DFT results

According to DFT-PBEsol, cubic perovskite BaRuO3 (space group Pm-3m) has a near-E_F spin polarization of 3.43 %, a Hill shear modulus of 90.87 GPa, a polycrystalline Young's modulus (Hill) of 232.0 GPa, an elastic modulus C11 of 293.8 GPa, an elastic modulus C12 of 112.5 GPa and an elastic modulus C44 of 91.03 GPa.

At the DFT-PBEsol level, Cs2NaCoF6 (space group Fm-3m) (ε = -1.5% along [111], all other strain components zero) shows a near-E_F spin polarization of -100 %, a largest on-site spin moment of 3.085 μ_B, an energy difference ΔE with respect to the unstrained lattice of 1.090 meV/atom and an axial stress under uniaxial loading (tensile positive) of -1.160 GPa.

At the DFT-PBE level, YTi4Cu3O12 (space group Im-3) (+1.6% axial strain in the [111] direction) (remark: doubtful: the average over energy may be far from the value at the Fermi level itself, and can even change the other way) shows a near-E_F spin polarization of -73.99 %.

According to DFT-r2SCAN, Pb2BiVO6 (space group P4/mmm) (under 12 GPa pressure) (remark: not the ground state) has a near-E_F spin polarization of 81.92 % and a largest on-site spin moment of 0.903 μ_B.

At the WC level, MoVN2 (space group P4/mmm) (remark: doubtful) shows a near-E_F spin polarization of 13.71 % and a largest on-site spin moment of 0.485 μ_B.

At the DFT-r2SCAN level, CoRu (space group R-3m) (remark: not the ground state; doubtful) shows a near-E_F spin polarization of -13.39 % and a largest on-site spin moment of 1.819 μ_B.

At the DFT (LDA) level, nickel (space group I4/mmm) (remark: doubtful) shows a near-E_F spin polarization of -41.87 %.

According to DFT (LDA), Fe2OSe (space group I-4m2) (remark: not the ground state; doubtful) has a near-E_F spin polarization of -54.09 % and a largest on-site spin moment of 2.365 μ_B.

At the DFT-PBE level, Fe3SbO7 (space group R3m) shows a near-E_F spin polarization of -3.87 % and a largest on-site spin moment of 3.934 μ_B.

According to DFT-PBEsol, Sr2TiRuO6 (space group P4/mmm) (constrained to the Ba2TiRuO6 lattice) (remark: doubtful) has a near-E_F spin polarization of 4.46 %.

According to DFT-r2SCAN, ErZn5 (space group P6/mmm) has a near-E_F spin polarization of -62.20 % and a largest on-site spin moment of 2.715 μ_B.

At the DFT-PBEsol level, chromium(III) vanadate (space group Pmn2_1) (remark: doubtful: the average over energy may be far from the value at the Fermi level itself, and can even change the other way) shows a near-E_F spin polarization of 92.66 %.

According to DFT (LDA), Ti3Co3Ge2Si (space group P-62m) has a near-E_F spin polarization of 4.65 % and a largest on-site spin moment of 0.128 μ_B.

At the PBE+D3(BJ) level, InVO2Se2 (space group P-6m2) shows a near-E_F spin polarization of -39.65 % and a largest on-site spin moment of 0.424 μ_B.

According to DFT-PBE, TiSi2C2Sn (space group P3m1) (remark: doubtful) has a near-E_F spin polarization of 42.99 %.

According to DFT-PBE, CaCu3V4O12 (space group Im-3) (remark: doubtful) has a near-E_F spin polarization of 27.92 %.

At the vdW-DF-cx level, K2ReF4Cl2 (space group P4/mmm) shows a near-E_F spin polarization of -5.88 % and a largest on-site spin moment of 2.866 μ_B.

At the DFT-PBEsol level, Fe4Co (space group Fmmm) (+3% axial strain in the [100] direction) shows a near-E_F spin polarization of 4.87 %, a largest on-site spin moment of 2.396 μ_B, an energy difference ΔE with respect to the unstrained lattice of 4.932 meV/atom and an axial stress under uniaxial loading (tensile positive) of 4.837 GPa.

At the DFT (LDA) level, ErSi2 (space group P6/mmm) (-3% biaxial strain in the (0001) plane) shows a near-E_F spin polarization of -83.39 % and a largest on-site spin moment of 2.520 μ_B.

According to DFT-PBEsol, VAlO3 (space group R32) ((0001) plane strained biaxially by +1%) has a near-E_F spin polarization of 99.98 %, a largest on-site spin moment of 1.825 μ_B, an energy difference ΔE with respect to the unstrained lattice of 2.340 meV/atom and a mean in-plane stress σ_∥ (positive = tensile) of 4.431 GPa.

According to DFT-r2SCAN, Heusler TiCo2Sn (remark: doubtful: the average over energy may be far from the value at the Fermi level itself, and can even change the other way) has a near-E_F spin polarization of 99.17 %.

At the DFT-PBE level, CaCo4O8 (space group R-3m) (+2% uniaxial strain along [0001], other dimensions held) (remark: doubtful: the average over energy may be far from the value at the Fermi level itself, and can even change the other way) shows a near-E_F spin polarization of -62.50 %.

At the rVV10 level, Sr2RuFeO6 (space group P4/mmm) (remark: doubtful) shows a near-E_F spin polarization of 7.10 %.

According to LAK, spinel Mg2VO4 (FM) (remark: doubtful) has a near-E_F spin polarization of 100 %.